Simulation summary

crystal	space group	case	method	formation energy E_f [eV]
Ni5InTe	P4/mmm	neutral In vacancy, 28-atom cell, from the pure elements	GGA-PBEsol	2.64